Simulation summary

wurtzite AlN (space group P63mc), Ga on Al's site next to interstitial H, charge 0, spin 1/2, about Cs symmetry, nucleus: Al with 4 N at 1.88 to 1.90 Å, 3.97 Å from the atom with the most spin, mean of 2 alike
functional: PBEsol on HSE06 geometries
remark: this charge is never the stable one; the isotropic part lacks core polarization
²⁷Al Fermi contact coupling A_iso: 27.2 MHz
b(²⁷Al) = (A∥ − A_iso)/2: 2.74 MHz

α-Al2O3 (space group R-3c), N on O's site next to Zn on Al's site, charge -1, spin 1/2, about C1 symmetry, nucleus: Al with 5 O at 1.87 to 1.98 Å and 1 N at 1.88 Å, 1.88 Å from the atom with the most spin
functional: DD-PBE0 on HSE06 geometries
remark: the isotropic part lacks core polarization
²⁷Al Fermi contact coupling A_iso: -28.1 MHz
b(²⁷Al) = (A∥ − A_iso)/2: 1.34 MHz

HfSiO4 (space group I41/amd), Al on Si's site next to a vacancy of O, charge 0, spin 1/2, about Cs symmetry, nucleus: Al with 3 O at 1.72 Å, part of the defect and with the most spin
functional: r²SCAN on HSE06 geometries
remark: the isotropic part lacks core polarization
²⁷Al Fermi contact coupling A_iso: 334 MHz
b(²⁷Al) = (A∥ − A_iso)/2: 26.5 MHz

MgO (space group Fm-3m), Al on Mg's site next to B on Mg's site, charge +1, spin 1/2, about Cs symmetry, nucleus: Al with 6 O at 1.91 to 2.07 Å, part of the defect, 3.5 Å from the atom with the most spin
functional: PBEsol on HSE06 geometries
remark: the isotropic part lacks core polarization
²⁷Al Fermi contact coupling A_iso: 6.71 MHz
b(²⁷Al) = (A∥ − A_iso)/2: 0.45 MHz

diamond (carbon), Al on a lattice site adjacent to Al on a lattice site, charge +1, spin 1/2, about Cs symmetry, nucleus: Al with 6 C at 1.86 to 2.30 Å and 1 Al at 2.19 Å, part of the defect, 1.94 Å from the atom with the most spin
functional: DD-PBE0 on HSE06 geometries
remark: the isotropic part lacks core polarization
²⁷Al Fermi contact coupling A_iso: -61.1 MHz
b(²⁷Al) = (A∥ − A_iso)/2: 14.2 MHz

4H-carborundum, Al substitutional on Si adjacent to a Ge substitutional on Si, 4H polytype, charge 0, spin 1/2, on the hexagonal site of Si and the hexagonal site of Si, about C1 symmetry, nucleus: Al with 4 C at 1.96 to 2.01 Å, part of the defect, 2.01 Å from the atom with the most spin
functional: DD-PBE0 on HSE06 geometries
remark: probably depends on the cell's size; the isotropic part lacks core polarization
²⁷Al Fermi contact coupling A_iso: -23.4 MHz
b(²⁷Al) = (A∥ − A_iso)/2: 6.30 MHz